Simulation summary

SevenNet-0 (machine-learned potential) run on Ba1 Ga4 O10 Pb3 (space group P1, triclinic) finished: formation energy = -1.7 eV/atom
mBEEF run on Mg1 Ni2 Zr1 (space group Immm, orthorhombic) finished: average DOS within approximately ±0.4 eV of the Fermi level = 0.711 states/eV per atom
HISS run on Be1 Cd4 Se5 (space group I-4, tetragonal) finished: theoretical band-gap energy = 2.3 eV
PBEsol run on Ba1 Si2 (space group P63mc, hexagonal) (remark: doubtful: two programs disagree under PBEsol) finished: orientationally averaged unscreened plasma frequency = 1.905 eV
r2SCAN run on Cl6 K2 La1 Rb1 (space group R3, rhombohedral), +3% [0001] uniaxial strain finished: theoretical minimum direct band gap = 5.289 eV
r2SCAN run on In1 Mo1 (space group P21/m, monoclinic) finished: average DOS within approximately ±0.2 eV of the Fermi level = 0.601 states/eV per atom, average Fermi velocity = 4.812 10⁵ m/s, orientationally averaged unscreened plasma frequency = 4.861 eV, direction-averaged ρλ = 11.40 10⁻¹⁶ Ω m²
BEEF-vdW run on Pd3RhCo6 (space group Amm2) (remark: doubtful: it includes the strain energy of another functional's geometry) finished: formation energy = 0.1 eV/atom
LDA (VWN) run on A15 Ta3Au (space group Pm-3n), +1% uniaxial strain along [001] finished: average DOS within approximately ±0.2 eV of the Fermi level = 1.494 states/eV per atom